At the r2SCAN + spin-orbit coupling level, orthorhombic tantalum boride (Ta₃B₄) in Immm (remark: not checked against measurements) shows an areal ballistic conductance for transport normal to the (111) plane of 0.682 ×10¹⁵ S/m² and an orientation-averaged ballistic conductance per unit area of 0.667 ×10¹⁵ S/m².